Calculated properties

Within PBEsol, the band of the symmetric stretch of H bonded to B and Ru (the lower in wavenumber of 2 such; one mode per cell) at the reacting site after the step BH3 → BH2* + H* on adsorbate-free Ru(0001) (1.0 nm² cell) (remark: not checked against measurements; the product may have lower forms) is found to have an infrared intensity (per cell, field normal to the surface) of 0.0 km/mol. Within HSE06 ΔSCF on r2SCAN+rVV10 geometries, a surface O atom (bonded to 3 Hf, and to Hf of the adsorbate; 1.1 Å below the adsorbate-free surface's top heavy atom) beside the adsorbed product of the step O-Hf(C5H5)(NMe2)2* + O → O-Hf(C5H5)(NMe2)(NMeCH2)* + OH (earlier: HfCp(NMe2)3 binds at O-H and loses NMe2 as HNMe2) on hydroxylated m-HfO2(-111) with terminal and bridging OH coverages of 2.3 and 2.3 nm⁻² (coverage 0.76 per nm²) (remark: its lab check passed, but had no case like this; the product may have lower forms) is found to have a core-level O 1s binding energy (from the vacuum level of the adsorbate-free surface, calibrated to one measured line) of 535.10 eV and a core-level O 1s binding-energy shift (relative to the substrate's own line) of -0.10 eV. Si diffusion along the Σ3 (112)[1-10] symmetric tilt grain boundary in fcc Cu was studied in r2SCAN (remark: this method missed its lab check), where its migration barrier of the pair of substitutional Si and a vacancy on Cu sites (along [1-10]) equals 0.61 eV, its migration barrier of the pair of substitutional Si and a vacancy on Cu sites (along [11-1]) equals 0.90 eV, its migration barrier of the Si interstitial or interstitialcy (along [1-10]) equals 0.51 eV and its migration barrier of the Si interstitial or interstitialcy (along [11-1]) equals 0.68 eV. Within DD-r2SCAN, As on N's site next to a vacancy of N in wurtzite GaN (P63mc) (net spin 1 μB at charge +2 and 0 μB at charge +1) (remark: one charge is never the lowest (negative U); such values missed their lab check) is found to have a vertical emission energy if radiative (electron capture at charge +2) of 2.15 eV, a vertical photoionization energy (electron release from charge +1) of 3.63 eV, a vertical emission energy if radiative (hole capture at charge +1) of 0.06 eV and a vertical photoionization energy (hole release from charge +2) of 1.54 eV.